Computed values

Crystal  System  Theory  Remark  Result
two-atom system of uncharged O and F in free space  ΔE = E_pair − ΣE_atom, lowest electronic state identified  scalar-relativistic MP2  not checked against measurements; the basis may hold a barely bound electron too tightly  potential energy of interaction with the atoms 0.7 Å apart 48.04 eV
two-atom system of uncharged I and Hf in free space  ΔE = E_pair − ΣE_atom, lowest electronic state identified  scalar-relativistic LDA  not checked against measurements; lacks spin-orbit coupling, which matters here  potential energy of interaction with the atoms 1.8 Å apart 8.448 eV; potential energy of interaction with the atoms 2 Å apart 0.838 eV; potential energy of interaction with the atoms 2.2 Å apart -2.605 eV; potential energy of interaction with the atoms 2.4 Å apart -3.970 eV
two-atom system of uncharged Tc and Cd in free space  ΔE = E_pair − ΣE_atom, lowest electronic state identified  scalar-relativistic PBE0  not checked against measurements  potential energy of interaction with the atoms 0.8 Å apart 576.2 eV; potential energy of interaction with the atoms 0.9 Å apart 347.7 eV; potential energy of interaction with the atoms 1 Å apart 218.3 eV; potential energy of interaction with the atoms 1.1 Å apart 141.6 eV; potential energy of interaction with the atoms 1.2 Å apart 93.83 eV; potential energy of interaction with the atoms 1.3 Å apart 63.05 eV
an isolated pair of neutral O and Sr atoms  lowest electronic state found, relative to the separate atoms  scalar-relativistic Hartree-Fock  not checked against measurements  potential energy of interaction with the atoms 1.6 Å apart 1.062 eV
an isolated pair of neutral N and Co atoms  lowest electronic state found, relative to the separate atoms  scalar-relativistic ωB97M-V  not checked against measurements  potential energy of interaction with the atoms 0.9 Å apart 30.11 eV; potential energy of interaction with the atoms 1 Å apart 16.01 eV; potential energy of interaction with the atoms 1.1 Å apart 7.718 eV; potential energy of interaction with the atoms 1.2 Å apart 2.915 eV; potential energy of interaction with the atoms 1.3 Å apart 0.337 eV; potential energy of interaction with the atoms 1.4 Å apart -1.002 eV
two-atom system of uncharged K and Ag in free space  ΔE = E_pair − ΣE_atom, lowest electronic state identified  scalar-relativistic CCSD(T)  not checked against measurements  potential energy of interaction with the atoms 1.3 Å apart 36.56 eV; potential energy of interaction with the atoms 1.4 Å apart 24.36 eV; potential energy of interaction with the atoms 1.5 Å apart 16.17 eV; potential energy of interaction with the atoms 1.6 Å apart 10.66 eV; potential energy of interaction with the atoms 1.8 Å apart 4.423 eV; potential energy of interaction with the atoms 2 Å apart 1.432 eV
an isolated pair of neutral B and Ga atoms  lowest electronic state found, relative to the separate atoms  scalar-relativistic PBE0  not checked against measurements  potential energy of interaction with the atoms 1.4 Å apart 3.523 eV; potential energy of interaction with the atoms 1.5 Å apart 1.286 eV; potential energy of interaction with the atoms 1.6 Å apart -0.169 eV; potential energy of interaction with the atoms 1.8 Å apart -1.593 eV
an isolated pair of neutral Ga and Sb atoms  lowest electronic state found, relative to the separate atoms  scalar-relativistic PBE0  not checked against measurements  potential energy of interaction with the atoms 0.3 Å apart 9601.2 eV; potential energy of interaction with the atoms 0.35 Å apart 6456.2 eV; potential energy of interaction with the atoms 0.4 Å apart 4552.0 eV; potential energy of interaction with the atoms 0.45 Å apart 3228.7 eV; potential energy of interaction with the atoms 0.5 Å apart 2300.6 eV; potential energy of interaction with the atoms 0.6 Å apart 1262.3 eV
two-atom system of uncharged Br and Hf in free space  ΔE = E_pair − ΣE_atom, lowest electronic state identified  scalar-relativistic MP2  not checked against measurements; lacks spin-orbit coupling, which matters here; less sure, as one determinant describes the pair poorly  potential energy of interaction with the atoms 2 Å apart -1.939 eV; potential energy of interaction with the atoms 2.2 Å apart -3.782 eV
two-atom system of uncharged Si and Ar in free space  ΔE = E_pair − ΣE_atom, lowest electronic state identified  scalar-relativistic PBE0  not checked against measurements  potential energy of interaction with the atoms 0.15 Å apart 9121.9 eV; potential energy of interaction with the atoms 0.2 Å apart 5264.2 eV; potential energy of interaction with the atoms 0.25 Å apart 3310.2 eV; potential energy of interaction with the atoms 0.3 Å apart 2246.8 eV; potential energy of interaction with the atoms 0.35 Å apart 1630.2 eV; potential energy of interaction with the atoms 0.4 Å apart 1191.7 eV
two-atom system of uncharged F and Mg in free space  ΔE = E_pair − ΣE_atom, lowest electronic state identified  scalar-relativistic CCSD(T)  not checked against measurements  potential energy of interaction with the atoms 0.1 Å apart 8215.9 eV; potential energy of interaction with the atoms 0.15 Å apart 4261.8 eV; potential energy of interaction with the atoms 0.2 Å apart 2579.2 eV; potential energy of interaction with the atoms 0.25 Å apart 1677.7 eV; potential energy of interaction with the atoms 0.3 Å apart 1124.9 eV; potential energy of interaction with the atoms 0.35 Å apart 771.0 eV
two-atom system of uncharged Na and Kr in free space  ΔE = E_pair − ΣE_atom, lowest electronic state identified  scalar-relativistic PBE0  not checked against measurements  potential energy of interaction with the atoms 1.8 Å apart 4.935 eV; potential energy of interaction with the atoms 2 Å apart 2.439 eV; potential energy of interaction with the atoms 2.2 Å apart 1.232 eV; potential energy of interaction with the atoms 2.4 Å apart 0.648 eV; potential energy of interaction with the atoms 2.6 Å apart 0.362 eV; potential energy of interaction with the atoms 2.8 Å apart 0.214 eV
two-atom system of uncharged Mo and W in free space  ΔE = E_pair − ΣE_atom, lowest electronic state identified  scalar-relativistic CCSD(T)  not checked against measurements; lacks spin-orbit coupling, which matters here  potential energy of interaction with the atoms 1.6 Å apart 2.258 eV; potential energy of interaction with the atoms 1.8 Å apart -3.742 eV
two-atom system of uncharged Rh and Hg in free space  ΔE = E_pair − ΣE_atom, lowest electronic state identified  scalar-relativistic PBE0  not checked against measurements  potential energy of interaction with the atoms 2.6 Å apart -0.425 eV
two-atom system of uncharged Cl and Bi in free space  ΔE = E_pair − ΣE_atom, lowest electronic state identified  scalar-relativistic LDA  not checked against measurements; lacks spin-orbit coupling, which matters here  potential energy of interaction with the atoms 1 Å apart 173.4 eV; potential energy of interaction with the atoms 1.1 Å apart 115.5 eV; potential energy of interaction with the atoms 1.2 Å apart 77.36 eV; potential energy of interaction with the atoms 1.3 Å apart 51.35 eV; potential energy of interaction with the atoms 1.4 Å apart 33.36 eV; potential energy of interaction with the atoms 1.5 Å apart 20.89 eV
two-atom system of uncharged Si and Ni in free space  ΔE = E_pair − ΣE_atom, lowest electronic state identified  scalar-relativistic MP2  not checked against measurements  potential energy of interaction with the atoms 0.2 Å apart 7484.6 eV; potential energy of interaction with the atoms 0.25 Å apart 4748.7 eV; potential energy of interaction with the atoms 0.3 Å apart 3097.2 eV; potential energy of interaction with the atoms 0.35 Å apart 2098.6 eV; potential energy of interaction with the atoms 0.4 Å apart 1463.2 eV; potential energy of interaction with the atoms 0.45 Å apart 1047.3 eV